Computed values

PbSrTiSnO₆ (P4/mmm) / GGA-PBEsol / density 7.287 g/cm³ / mean distance to the nearest neighbour 2.138 Å / lattice constant a 3.995 Å / lattice constant c 15.91 Å / mean distance from the Ti site to its 6 nearest neighbours 1.971 Å
Ti2CoCu (P4/mmm) / AM05 / density of states within about 0.2 eV of the Fermi level 1.138 states/eV per atom / mean Fermi velocity 2.778 10⁵ m/s
Mg2Co3Pd3C2 (P-4m2) / GGA-PBEsol / density of states within about 0.2 eV of the Fermi level 0.572 states/eV per atom
TiWO5 (C2), on the lattice of HfWO5 / mBJ / calculated smallest direct gap 2.836 eV